Computed values

Q: What does HSE06@PBE give for a two-dimensional (2D) nanosheet of W₂MoTe₂SSe₃ (biaxial strain ε∥ = +1.5%) (remark: doubtful)?
A: The electron affinity is 3.42 eV.

Task: estimate the PBEsol result for a two-dimensional (2D) nanosheet of ZnWO₄ (biaxial strain ε∥ = -1%).
Answer: electron affinity 4.09 eV

Task: estimate the r²SCAN result for a two-dimensional (2D) nanosheet of ordered WS₁.₅Se₀.₅ (uniaxial ΔL/L0 = -1% along the in-plane direction orthogonal to a shortest lattice vector) (remark: doubtful).
Answer: electron affinity 3.45 eV

Q: What does HSE06 give for a two-dimensional (2D) nanosheet of ordered Hf₀.₅Zr₀.₅NBr (uniaxial ΔL/L0 = +6% along the in-plane direction orthogonal to a shortest lattice vector)?
A: The electron affinity is 4.16 eV.

Q: What does PBE0@PBE give for a two-dimensional (2D) nanosheet of WSSe (biaxial strain ε∥ = +1.6%) (remark: doubtful)?
A: The electron affinity is 3.64 eV.

Q: What does PBEsol+D3 give for a sheet of CdI2 (-1.5% biaxial strain in its plane)?
A: The electron affinity is 3.53 eV.

Task: estimate the PBE result for a sheet of InGaSSe (+2% uniaxial strain along a shortest lattice vector, other dimensions held) (remark: doubtful).
Answer: electron affinity 4.71 eV

Q: What does PBEsol give for a two-dimensional (2D) nanosheet of CrGaBr₆?
A: The electron affinity is 4.81 eV.

Task: estimate the PBE0@PBE result for a two-dimensional (2D) nanosheet of ordered In₀.₅Ga₀.₅S (in-plane uniaxial ε = +3%, ⊥ shortest lattice translation, other dimensions kept constant) (remark: doubtful).
Answer: electron affinity 3.78 eV

Task: estimate the HSE06 result for a two-dimensional (2D) nanosheet of NiCl₂ (lattice fixed to that of ZnCl₂).
Answer: electron affinity 3.99 eV

Q: What does rev-vdW-DF2 give for a two-dimensional (2D) nanosheet of ordered W₀.₅Mo₀.₅VO₅?
A: The electron affinity is 5.70 eV.

Task: estimate the PBE result for a two-dimensional (2D) nanosheet of Sb₃InSe₂Te₄ (uniaxial ΔL/L0 = +0.75% along the in-plane direction orthogonal to a shortest lattice vector) (remark: doubtful).
Answer: electron affinity 4.45 eV

Task: estimate the HSEsol result for a sheet of BiSb3Te6 (+2% biaxial strain in its plane).
Answer: electron affinity 4.77 eV

Task: estimate the PBE result for a two-dimensional (2D) nanosheet of PtSe₂ (biaxial strain ε∥ = +1.2%).
Answer: electron affinity 4.40 eV

Q: What does HSE06@PBE give for a two-dimensional (2D) nanosheet of MoTe₂?
A: The electron affinity is 3.41 eV.

Q: What does rSCAN give for a two-dimensional (2D) nanosheet of ordered Sn₀.₅Ge₀.₅O₂ (uniaxially strained by +1.6% along a shortest lattice vector, transverse dimensions unchanged)?
A: The electron affinity is 5.48 eV.